formula; space group; functional; result
Sc₂Al; P6₃/mmc, No. 194; r2SCAN; "density 3.04 g cm⁻³; energy relative to competing phases -20 meV/atom; cohesion energy 4.26 eV per atom; Fermi-level density of states 0.90 per eV per atom"
Rb2Ni3Se4; Fddd; r2SCAN+rVV10; "density 5.10 g cm⁻³; energy relative to competing phases -48 meV/atom; cohesion energy 3.77 eV per atom"
MgV₂O₂(PO₄)₂; C2/m, No. 12; r2SCAN+U; density 3.30 g cm⁻³
Cs₂NiO₃; C2/c, No. 15; r2SCAN+U; "density 5.41 g cm⁻³; energy relative to competing phases 104 meV/atom"